Calculated properties

binary-encounter-Bethe (BEB) theory on G0W0 levels//ωB97X-D3(BJ) run on gaseous ReO, name: rhenium monoxide (remark: not checked against measurements; a ground state's spin is unsure; lacks the spin-orbit correction) finished: total EI cross section (50 eV) = 7.56 Å², total EI cross section (70 eV) = 7.79 Å², total EI cross section (100 eV) = 7.52 Å², total EI cross section (200 eV) = 6.02 Å², total EI cross section (500 eV) = 3.59 Å², total EI cross section (1000 eV) = 2.19 Å²
binary-encounter-Bethe (BEB) theory on G0W0 levels//ωB97X-D3(BJ) run on gaseous Ag(N2), name: (dinitrogen)silver (remark: not checked against measurements) finished: total EI cross section (50 eV) = 8.38 Å², total EI cross section (70 eV) = 8.91 Å², total EI cross section (100 eV) = 8.87 Å², total EI cross section (200 eV) = 7.46 Å², total EI cross section (500 eV) = 4.66 Å², total EI cross section (1000 eV) = 2.90 Å²
binary-encounter-Bethe (BEB) theory on G0W0 levels//ωB97X-D3(BJ) run on gaseous Fe(CO), name: carbonyliron (remark: not checked against measurements; a ground state's spin is unsure) finished: total EI cross section (50 eV) = 7.23 Å², total EI cross section (70 eV) = 7.68 Å², total EI cross section (100 eV) = 7.71 Å², total EI cross section (200 eV) = 6.65 Å², total EI cross section (500 eV) = 4.31 Å², total EI cross section (1000 eV) = 2.74 Å²
binary-encounter-Bethe (BEB) theory on G0W0 levels//ωB97X-D3(BJ) run on gaseous SnMe2(OMe), name: methoxodimethyltin (remark: not checked against measurements) finished: total EI cross section (50 eV) = 15.2 Å², total EI cross section (70 eV) = 15.9 Å², total EI cross section (100 eV) = 15.2 Å², total EI cross section (200 eV) = 11.9 Å², total EI cross section (500 eV) = 6.88 Å², total EI cross section (1000 eV) = 4.14 Å²
binary-encounter-Bethe (BEB) theory on Hartree-Fock orbitals with an ωB97M-V threshold run on gaseous Fe(CO)4(PMe3), name: tetracarbonyl(trimethylphosphine)iron (remark: not checked against measurements; its ionization threshold is unsure) finished: total EI cross section (50 eV) = 21.3 Å², total EI cross section (70 eV) = 23.8 Å², total EI cross section (100 eV) = 24.3 Å², total EI cross section (200 eV) = 20.7 Å², total EI cross section (500 eV) = 12.9 Å², total EI cross section (1000 eV) = 8.05 Å²
binary-encounter-Bethe (BEB) theory on G0W0 levels//ωB97X-D3(BJ) run on gaseous BeMe, name: methylberyllium (remark: not checked against measurements) finished: total EI cross section (50 eV) = 5.64 Å², total EI cross section (70 eV) = 5.67 Å², total EI cross section (100 eV) = 5.29 Å², total EI cross section (200 eV) = 3.97 Å², total EI cross section (500 eV) = 2.24 Å², total EI cross section (1000 eV) = 1.34 Å²
binary-encounter-Bethe (BEB) theory on Hartree-Fock orbitals with an ωB97M-V threshold run on gaseous Mg(OH)(Me-amd), name: (N,N'-dimethylacetamidinato)(hydroxo)magnesium (remark: not checked against measurements) finished: total EI cross section (50 eV) = 16.7 Å², total EI cross section (70 eV) = 17.9 Å², total EI cross section (100 eV) = 17.6 Å², total EI cross section (200 eV) = 14.2 Å², total EI cross section (500 eV) = 8.44 Å², total EI cross section (1000 eV) = 5.13 Å²
binary-encounter-Bethe (BEB) theory on G0W0 levels//ωB97X-D3(BJ) run on gaseous Ru(PH3), name: (phosphine)ruthenium (remark: not checked against measurements; a species has a lower, rearranged form) finished: total EI cross section (50 eV) = 14.1 Å², total EI cross section (70 eV) = 14.2 Å², total EI cross section (100 eV) = 13.3 Å², total EI cross section (200 eV) = 10.2 Å², total EI cross section (500 eV) = 5.83 Å², total EI cross section (1000 eV) = 3.50 Å²
binary-encounter-Bethe (BEB) theory on G0W0 levels//ωB97X-D3(BJ) run on gaseous SbMe2(NiPr2), name: (diisopropylamido)dimethylantimony (remark: not checked against measurements) finished: total EI cross section (50 eV) = 30.9 Å², total EI cross section (70 eV) = 32.2 Å², total EI cross section (100 eV) = 30.8 Å², total EI cross section (200 eV) = 23.8 Å², total EI cross section (500 eV) = 13.7 Å², total EI cross section (1000 eV) = 8.24 Å²
binary-encounter-Bethe (BEB) theory on G0W0 levels//ωB97X-D3(BJ) run on gaseous SnH2(OMe2), name: (dimethyl ether)dihydridotin (remark: not checked against measurements) finished: total EI cross section (50 eV) = 13.3 Å², total EI cross section (70 eV) = 13.5 Å², total EI cross section (100 eV) = 12.7 Å², total EI cross section (200 eV) = 9.74 Å², total EI cross section (500 eV) = 5.58 Å², total EI cross section (1000 eV) = 3.35 Å²
binary-encounter-Bethe (BEB) theory on G0W0 levels//ωB97X-D3(BJ) run on gaseous CrCp(CO)(NO), name: carbonyl(cyclopentadienyl)(nitrosyl)chromium (remark: not checked against measurements; spin-contaminated) finished: total EI cross section (50 eV) = 20.3 Å², total EI cross section (70 eV) = 21.9 Å², total EI cross section (100 eV) = 21.9 Å², total EI cross section (200 eV) = 18.1 Å², total EI cross section (500 eV) = 11.1 Å², total EI cross section (1000 eV) = 6.83 Å²
binary-encounter-Bethe (BEB) theory on G0W0 levels//ωB97X-D3(BJ) run on gaseous Ir(allyl)(CO)2, name: (allyl)dicarbonyliridium (remark: not checked against measurements) finished: total EI cross section (50 eV) = 20.0 Å², total EI cross section (70 eV) = 21.2 Å², total EI cross section (100 eV) = 20.8 Å², total EI cross section (200 eV) = 16.9 Å², total EI cross section (500 eV) = 10.1 Å², total EI cross section (1000 eV) = 6.17 Å²
binary-encounter-Bethe (BEB) theory on G0W0 levels//ωB97X-D3(BJ) run on gaseous Ru(CO)3(NCMe), name: (acetonitrile)tricarbonylruthenium (remark: not checked against measurements) finished: total EI cross section (50 eV) = 21.5 Å², total EI cross section (70 eV) = 23.1 Å², total EI cross section (100 eV) = 23.0 Å², total EI cross section (200 eV) = 18.9 Å², total EI cross section (500 eV) = 11.5 Å², total EI cross section (1000 eV) = 7.06 Å²
binary-encounter-Bethe (BEB) theory on G0W0 levels//ωB97X-D3(BJ) run on gaseous AuMe2(PMe3), name: dimethyl(trimethylphosphine)gold (remark: not checked against measurements) finished: total EI cross section (50 eV) = 27.4 Å², total EI cross section (70 eV) = 28.4 Å², total EI cross section (100 eV) = 27.3 Å², total EI cross section (200 eV) = 21.3 Å², total EI cross section (500 eV) = 12.4 Å², total EI cross section (1000 eV) = 7.48 Å²
binary-encounter-Bethe (BEB) theory on G0W0 levels//ωB97X-D3(BJ) run on gaseous SnBr, name: tin monobromide (remark: not checked against measurements) finished: total EI cross section (50 eV) = 9.69 Å², total EI cross section (70 eV) = 9.32 Å², total EI cross section (100 eV) = 8.36 Å², total EI cross section (200 eV) = 5.93 Å², total EI cross section (500 eV) = 3.19 Å², total EI cross section (1000 eV) = 1.87 Å²
binary-encounter-Bethe (BEB) theory on G0W0 levels//ωB97X-D3(BJ) run on gaseous Ir(hfac)(C2H4)2, name: bis(ethylene)(hexafluoroacetylacetonato)iridium (remark: not checked against measurements) finished: total EI cross section (50 eV) = 32.6 Å², total EI cross section (70 eV) = 35.9 Å², total EI cross section (100 eV) = 36.4 Å², total EI cross section (200 eV) = 30.8 Å², total EI cross section (500 eV) = 19.1 Å², total EI cross section (1000 eV) = 11.9 Å²
binary-encounter-Bethe (BEB) theory on G0W0 levels//ωB97X-D3(BJ) run on gaseous In(iPr-fmd)2, name: bis(N,N'-diisopropylformamidinato)indium (remark: not checked against measurements) finished: total EI cross section (50 eV) = 52.1 Å², total EI cross section (70 eV) = 54.9 Å², total EI cross section (100 eV) = 53.3 Å², total EI cross section (200 eV) = 42.3 Å², total EI cross section (500 eV) = 24.9 Å², total EI cross section (1000 eV) = 15.1 Å²
binary-encounter-Bethe (BEB) theory on G0W0 levels//ωB97X-D3(BJ) run on gaseous Ca(allyl)2, name: bis(allyl)calcium (remark: not checked against measurements) finished: total EI cross section (50 eV) = 20.1 Å², total EI cross section (70 eV) = 20.6 Å², total EI cross section (100 eV) = 19.5 Å², total EI cross section (200 eV) = 14.9 Å², total EI cross section (500 eV) = 8.48 Å², total EI cross section (1000 eV) = 5.08 Å²
binary-encounter-Bethe (BEB) theory on G0W0 levels//ωB97X-D3(BJ) run on gaseous InMePh, name: methyl(phenyl)indium (remark: not checked against measurements) finished: total EI cross section (50 eV) = 21.7 Å², total EI cross section (70 eV) = 22.6 Å², total EI cross section (100 eV) = 21.8 Å², total EI cross section (200 eV) = 17.2 Å², total EI cross section (500 eV) = 10.2 Å², total EI cross section (1000 eV) = 6.18 Å²